{"formula": "Si(100)-(2×1), with one NH2 and one H on each dimer, and every NH2 on the same side of the row versus amorphous SiO2 with 4.1 OH per nm²", "case": "initial uptake of MoOCl4 with no inhibitor, precursor at 10 Pa", "xc": "transition-state theory on r2SCAN+rVV10 (no better than guessing on published processes)", "remark": "this method missed its lab check on sticking probabilities; first steps on ideal surfaces, not a film's selectivity; one patch of a glass that a learned potential made; the slab has a lower form; this approach missed its lab check on selectivity", "lg[R(nitrided Si)/R(SiO2)], T = 250 °C": 1.2, "lg[R(nitrided Si)/R(SiO2)], T = 400 °C": 1.6, "lg[R(nitrided Si)/R(SiO2)], T = 550 °C": 1.8}
{"formula": "bare (0001) face of ruthenium", "case": "reaction Hf(NMe2)4 → Hf(NMe2)3* + NMe2* (Hf(NMe2)4 = tetrakis(dimethylamido)hafnium) at a full inhibitor layer of 1,3-diisopropylimidazol-2-ylidene (bound by IiPr → C9H15N2* + ½ H2; 1.9 per nm²), 1.57 nm² cell, gas at 10 Pa", "xc": "transition-state theory on optB88-vdW//r2SCAN+rVV10", "remark": "not checked against measurements; from a constrained structure, not a true saddle; the final products' energy is unknown; with estimated vibrations", "log10 of the net rate per site in s⁻¹ at 150 °C, ignoring competing reactions": -55.9, "log10 of the net rate per site in s⁻¹ at 250 °C, ignoring competing reactions": -46.5, "log10 of the net rate per site in s⁻¹ at 350 °C, ignoring competing reactions": -40.1}
{"formula": "amorphous SiO2 with 4.1×10¹⁴ OH/cm²", "case": "reaction CCTBA → Co2(CO)5(C6H10)* + CO (CCTBA = dicobalt hexacarbonyl tert-butylacetylene), 1.45 nm² cell, gas at 10 Pa", "xc": "transition-state theory on HSE06-D3(BJ)//r2SCAN+rVV10", "remark": "r2SCAN+rVV10 missed its lab check on sticking probabilities; an approximate top, which may be no true saddle; an unconfirmed saddle; its electronic state is in doubt; one patch of a glass that a learned potential made; the saddle may be that of another motion; the slab has a lower form; with estimated vibrations", "log10 of the net rate per site in s⁻¹ at 150 °C, ignoring competing reactions": -5.5, "log10 of the net rate per site in s⁻¹ at 250 °C, ignoring competing reactions": -4.6, "log10 of the net rate per site in s⁻¹ at 350 °C, ignoring competing reactions": -3.9, "log10 of the net rate per site in s⁻¹ at 450 °C, ignoring competing reactions": -3.4}
{"formula": "bare (110) face of copper", "case": "reaction Ru(tmm)(CO)3 → Ru(CO)3* + tmm* (Ru(tmm)(CO)3 = tricarbonyl(trimethylenemethane)ruthenium), 1.08 nm² cell", "xc": "r2SCAN+rVV10", "remark": "this method missed its lab check on barriers; a higher saddle may lie on the way; crowded by its periodic images", "transition-state energy relative to the separated reactants [eV]": -2.50}
{"formula": "bare (110) face of tungsten", "case": "reaction Hf(NMe2)4 → C8H23HfN4* + H* (by C-H scission; Hf(NMe2)4 = tetrakis(dimethylamido)hafnium) at a full inhibitor layer of pentanenitrile (bound by BuCN → C5H8N* + ½ H2; 2.7 per nm²), 1.48 nm² cell, gas at 10 Pa", "xc": "transition-state theory on r2SCAN+rVV10", "remark": "not checked against measurements; with estimated vibrations", "Arrhenius activation energy at 250 °C, relative to the adsorbed state [eV]": 0.94, "log10 of the first-order pre-exponential factor for reaction of the adsorbed species in s⁻¹ at 250 °C": 8.5, "base-10 logarithm of the unimolecular rate constant from the adsorbed state in s⁻¹ at 250 °C": -0.5, "base-10 logarithm of the reactive sticking coefficient, 250 °C": -11.8}
{"formula": "amorphous HfO2 with 6.7×10¹⁴ OH/cm²", "case": "reaction O-H* + HfCp(NMe2)3 → O-Hf(C5H5)(NMe2)2* + HNMe2 (HfCp(NMe2)3 = (cyclopentadienyl)tris(dimethylamido)hafnium) at a full inhibitor layer of 1,2,4-triazole (bound by triazole + OH* → C2H2N3* + H2O; 4.2 per nm²), 1.19 nm² cell, gas at 10 Pa", "xc": "transition-state theory on HSE06-D3(BJ)//r2SCAN+rVV10", "remark": "not checked against measurements; a surface atom is drawn up, over an unknown barrier; from a constrained structure, not a true saddle; one patch of a glass that a learned potential made; with estimated vibrations", "base-10 logarithm of the unimolecular rate constant from the adsorbed state in s⁻¹ at 250 °C": -11.5}
{"formula": "clean (100)-oriented TiN surface", "case": "Mo(CO)6 adsorbed on a full inhibitor layer of benzenethiol (bound by PhSH → C6H5S* + ½ H2; 2.8 per nm²), 1.78 nm² cell, gas at 10 Pa", "xc": "transition-state theory on rev-vdW-DF2//r2SCAN+rVV10", "remark": "not checked against measurements; its electronic state is in doubt; with estimated vibrations", "log10 θ_mol,eq (fractional, non-reactive) at 250 °C": -9.3}
{"formula": "bare Co(0001)", "case": "reaction C2H3O2* + H2 → AcOH + H* at a full inhibitor layer of acetic acid (bound by AcOH → C2H3O2* + ½ H2; 6.8 per nm²), 1.47 nm² cell", "xc": "r2SCAN+rVV10", "remark": "this method missed its lab check on layers' densities and losses", "transition-state energy relative to the separated reactants [eV]": 0.25, "maximum activation energy from any minimum along the reaction path [eV]": 0.56, "ΔE_rxn (separated reactants → adsorbed products) [eV]": -0.21}
{"formula": "bare Mo(110)", "case": "H2 adsorbed on a full inhibitor layer of iodoethane (bound by EtI → C2H5* + I*; 2.6 per nm²), 1.54 nm² cell", "xc": "r2SCAN+rVV10", "remark": "this method missed its lab check on layers' densities and losses", "molecular adsorption energy (negative if bound) [eV]": -0.05}